Simulation summary

ordered SnS0.25Se0.25Te0.5 (#160), keeping the Pb4SSeTe2 lattice by r²SCAN -> ⟨dNN⟩ 2.972 Å, average distance from the Sn site to its 6 nearest neighbors 3.166 Å
BiGaSeO6 (#149), keeping the BiGaTeO6 lattice by r²SCAN -> ⟨dNN⟩ 1.923 Å, average distance from the Se site to its 6 nearest neighbors 1.836 Å
aluminium vanadate (#216), under biaxial strain of +2% in the (001) plane, other dimensions fixed by HSE -> ⟨dNN⟩ 1.714 Å, smallest first-neighbour distance of vanadium 1.701 Å, distance from vanadium to the furthest atom in its first coordination sphere 1.701 Å
W2Rh (#227), keeping the Cr2Rh lattice by GGA-PBEsol -> ⟨dNN⟩ 2.466 Å, average distance from the W site to its 6 nearest neighbors 2.332 Å
Hg3STe2 (Imm2), on the lattice of Cd3STe2 by r²SCAN -> ⟨dNN⟩ 2.650 Å, average distance from the Hg site to its 4 nearest neighbors 2.744 Å
lithium hexafluorostannate (#162), keeping the Li2PbF6 lattice by r²SCAN -> ⟨dNN⟩ 2.005 Å, average distance from the Sn site to its 6 nearest neighbors 1.990 Å
Bi2GeO5 (#36), under biaxial strain of +1.5% in the (100) plane, other dimensions fixed by r²SCAN -> ⟨dNN⟩ 1.952 Å, smallest first-neighbour distance of germanium 1.734 Å, distance from germanium to the furthest atom in its first coordination sphere 1.797 Å
ordered YSb0.2P0.8 (#71), +4.5% shear deformation between [010] and [001] by r²SCAN -> ⟨dNN⟩ 2.843 Å, smallest first-neighbour distance of phosphorus 2.802 Å, distance from phosphorus to the furthest atom in its first coordination sphere 2.935 Å
LaAgIn2 (#160), keeping the SrAgIn2 lattice by r²SCAN -> ⟨dNN⟩ 3.018 Å, average distance from the La site to its 11 nearest neighbors 3.547 Å
Pd3Pt (I4/mmm), on the lattice of Rh3Pt by r²SCAN -> ⟨dNN⟩ 2.711 Å, average distance from the Pd site to its 12 nearest neighbors 2.712 Å
Ta2P3 (P-6m2), on the lattice of Mo2P3 by r²SCAN -> ⟨dNN⟩ 2.292 Å, average distance from the Ta site to its 6 nearest neighbors 2.451 Å
Y2Cu3Zn (#166), keeping the Y2Ir3Zn lattice by r²SCAN -> ⟨dNN⟩ 2.704 Å, average distance from the Cu site to its 12 nearest neighbors 2.893 Å
ordered InP0.2As0.8 (#119), under biaxial strain of +2.4% in the (001) plane, other dimensions fixed by r²SCAN -> ⟨dNN⟩ 2.664 Å, smallest first-neighbour distance of indium 2.626 Å, distance from indium to the furthest atom in its first coordination sphere 2.682 Å
SrSc2In3 (#123), keeping the CaSc2In3 lattice by r²SCAN -> ⟨dNN⟩ 3.100 Å, average distance from the Sr site to its 14 nearest neighbors 3.524 Å
NaAuZn2Sn (#107), keeping the SrAuZn2Sn lattice by r²SCAN -> ⟨dNN⟩ 2.801 Å, average distance from the Na site to its 16 nearest neighbors 3.526 Å
ordered GaP0.2As0.2Sb0.6 (#160), keeping the Al5PAsSb3 lattice by r²SCAN -> ⟨dNN⟩ 2.517 Å, average distance from the Ga site to its 4 nearest neighbors 2.575 Å